Computed values

| Compound | Symmetry | measured | Functional | Electron effective mass [m_e] |
|---|---|---|---|---|
| K2CaYbBi2 | P-4m2 | - | r2SCAN+rVV10 | 0.40 |
| Y₂Te₄O₁₁ | C2/c | - | r2SCAN | 2.30 |
| NaY(SeO₃)₂ | Pna2₁ | - | r2SCAN | 3.10 |
| C₅H₉N₂O₈Tb | C222₁ | - | r2SCAN+rVV10 | 6.50 |
| CdPdNpO₆ | P3̄1c | - | r2SCAN | 5.70 |
| SiO2 | C2/c | SiO2 (amorphous): electron mass = 0.5 m_e (film, tunnelling effective mass, thermally grown thin oxide, Fowler-Nordheim tunnelling) | r2SCAN | 0.58 |
| Ba₃HfF₁₀ | Cmcm | - | r2SCAN | 6.80 |
| Cs₂CuF₄ | I4/mmm | - | r2SCAN | 15.00 |
| Na₄Pd(PO₄)₂ | C2/m | - | r2SCAN | 8.80 |
| C₃₄H₂₄N₆O₁₀Zn₂ | P1̄ | - | r2SCAN+rVV10 | 10.00 |
| C₂₀H₁₇O₂P | Cc | - | r2SCAN+rVV10 | 4.90 |
| Ba2ZrSe4 | I4/mmm | - | r2SCAN+rVV10 | 0.25 |
| Li₄Be₃(PO₄)₃Cl sodalite | - | - | r2SCAN | 0.57 |
| LiSb3O4Br2 | Amm2 | - | r2SCAN | 0.57 |
| SnN₂S₂ | C2/m | - | r2SCAN+rVV10 | 0.59 |
| 3R-molybdenum(IV) telluride | - | - | r2SCAN+rVV10 | 0.64 |